Ba₂Cu₂HfSe₃S₂ [C2/m, no. 12] was studied in DFT (PBEsol), where its shear modulus (Hill average) equals 28.60 GPa, its Young's modulus (Hill average) equals 73.37 GPa, its highest zone-centre vibration of the computed cell equals 293.4 cm⁻¹, its energy of mixing from Ba2Cu2HfS5 and Ba2Cu2HfSe5 in the C2/m structure equals 5.447 meV/atom, its Poisson's ratio (Hill average) equals 0.283 and its longitudinal speed of sound in a polycrystal equals 3.841 km/s. Within DFT (PBEsol), Hg₂STe [R3m, no. 160] is found to have a volume of 29.7 Å³ per atom. Sr₃NbSn₂O₉ [P-3m1, no. 164] was studied in HISS (remark: doubtful: a missing or small moment may come from starting with too little spin, or none), where its theoretical band gap equals 0.00 eV. Within hybrid DFT (HSE06), In₃Al₂PAs₄ [R3m, no. 160] is found to have a theoretical smallest direct gap of 1.224 eV and a hole mass (harmonic mean over directions) of 0.178 m_e. PdRhIn2 [Fm-3m] was studied in DFT-LDA, where its density of states within about 0.2 eV of the Fermi level equals 0.522 states/eV per atom and its mean Fermi velocity equals 6.641 10⁵ m/s. Rb₄Au₂HCl [P2/m, no. 10] was studied in hybrid DFT (HSE06), where its highest zone-centre vibration of the computed cell equals 426.2 cm⁻¹. Within DFT (PBEsol), Ag₂BiAsO₆ [C2, no. 5] (remark: doubtful: the cell and its end members may not have kept one structure) is found to have an energy of mixing from AgAsO3 and AgBiO3 in the C2/m structure of 17.97 meV/atom. Pb4CdSTe4 [R-3m] (at 6 GPa) was studied in DFT (r2SCAN) (remark: without LO-TO splitting), where its highest zone-center phonon equals 213 cm⁻¹.